Simulation summary

Within PET-OMat-S+D3(BJ) (machine-learned potential), Rb4Na2AsP (space group P-6m2) is found to have a Hill-averaged shear modulus GH of 9.47 GPa, a Hill-averaged Young's modulus of 23.41 GPa, an elastic stiffness constant C11 of 31.40 GPa, an elastic stiffness constant C12 of 11.33 GPa, an elastic stiffness constant C13 of 8.38 GPa and an elastic stiffness constant C33 of 18.88 GPa. Within vdW-DF2, IrNi (space group Pm-3m) (lattice parameters set to IrAl values) is found to have a magnetic moment per atom of 0.00 Bohr magnetons per atom.